trigonal CsGeBiBr6 (P312), sulfur replacing bromine (S_Br), 1 in 18 by LDA → net spin moment of the cell 1 μB, largest spin moment on one atom 0.295 μB
tetragonal ZrPd2Au (I4/mmm), copper replacing palladium (Cu_Pd), 1 in 16 by HSE06 → substitution energy 1.26 eV
trigonal GdCuCd (P31m), platinum replacing copper (Pt_Cu) (6-fold site), 1 in 9 by PBEsol → density of states within about 0.4 eV of the Fermi level 1.000 states/eV per atom, spin polarisation near the Fermi level -20.08 %, net spin moment of the cell 65.54 μB, largest spin moment on one atom 7.047 μB
trigonal Zr2N (P-3m1), (10-10) slab, 11.3 Å film by HSE06 → calculated band gap 0.00 eV
monoclinic GaAlBAs3 (Pm) by r2SCAN → mean electron mass 0.30 m_e
hexagonal PdCu2Sn2 (P-6m2), zinc replacing palladium (Zn_Pd), 1 in 6 by r2SCAN → lattice constant a 4.443 Å, lattice constant c 5.291 Å, mean distance from the doped site to its 11 nearest neighbours 2.755 Å, change in volume per atom 0.499 %
Ni2In3 (P-3m1), Re substituting for Ni, 1 in 12 by r2SCAN → density of states within about 0.4 eV of the Fermi level 0.407 states/eV per atom
L21 ZrRu2Sn, neutral antisite ruthenium on the tin sublattice (Ru_Sn), 32-atom cell, from the pure elements by HSE06 (remark: doubtful: it includes the strain energy of another functional's geometry) → defect formation energy 3.75 eV